Simulation summary

Compound, Space group, System, Method, Remark, Result
perovskite SrTiO3 with 4 Ba for Sr in 8 formula units, -, "one quasi-random cell, (001) film clamped to the lattice of SrMoO3, space group Cc, pseudocubic axes a ≤ b", LDA, not checked against measurements; for one orientation of the dopants; omits the quantum motion that keeps real SrTiO3 non-polar; includes local shifts around the defects, average polar displacement of Ti along a 0.072 angstrom; mean Ti polar displacement ⟨ub⟩ 0.072 angstrom; mean Ti polar displacement ⟨uc⟩ 0.009 angstrom
Al₃Sc, #221, "substitutional Ti on the Al sublattice at an anti-phase boundary on (111), with a shift of 1/2[1-10]", PBEsol on r2SCAN geometries, not checked against measurements; this method finds another magnetic state, "E_seg at the site nearest the fault plane, negative for binding -0.149 eV; ΔE_seg (most favorable site near the fault, negative = segregation favored) -1.189 eV"